Calculated properties

Tl3Mn3VS8 (R-3m)
functional: r2SCAN
calculated Eg: 0.00 eV

BSe (R3m)
functional: HSE06
calculated Eg: 2.64 eV

SnCl4·3H2O (P2_1/c)
functional: HSE06
calculated Eg: 4.87 eV

TaGe (Immm)
functional: r2SCAN
calculated Eg: 0.00 eV

NdIrH6 (R-3m)
functional: HSE06
remark: 4f levels left out
calculated Eg: 3.12 eV

SrPbSn2Cl8 (P-1)
functional: r²SCAN+rVV10
calculated Eg: 3.51 eV

Sr2HgSbP (Cmc2_1)
functional: HSE06
calculated Eg: 0.51 eV

GaSnSe (R-3m)
functional: HSE06
calculated Eg: 0.00 eV

CsKZnH4 (Cmcm)
functional: HSE06
calculated Eg: 4.47 eV

RbBiCrCl6 (C2)
functional: HSE06
calculated Eg: 3.18 eV

Mg2MnIrO6 (R3)
functional: HSE06
calculated Eg: 0.61 eV

Hg3SiS2F6 (P-3m1)
functional: HSE06
calculated Eg: 4.39 eV

Ra2GdTaO6 (Fm-3m)
functional: HSE06
calculated Eg: 4.95 eV

Na2CeCoF8 (P2/m)
functional: HSE06
calculated Eg: 1.81 eV

K2MgNp2S6 (C2/m)
functional: HSE06
calculated Eg: 2.60 eV

Al(OH)2At·2H2O (C2/c)
functional: HSE06
calculated Eg: 4.57 eV

CsKAu2 (Amm2)
functional: HSE06
calculated Eg: 0.23 eV

RbSrTiCl6 (Cc)
functional: HSE06
calculated Eg: 2.72 eV

Cs4IrO4 (C2/m)
functional: HSE06
calculated Eg: 2.26 eV

FeSnF6·6H2O (R-3)
functional: HSE06
calculated Eg: 2.59 eV

KTlUO4 (I4mm)
functional: HSE06
calculated Eg: 3.66 eV

PuPO4 (P21/c)
functional: r2SCAN
calculated Eg: 0.93 eV

Na3LiPu3S8 (R-3m)
functional: HSE06
calculated Eg: 1.42 eV

NbVIr2Ge2 (Pm)
functional: HSE06
calculated Eg: 1.15 eV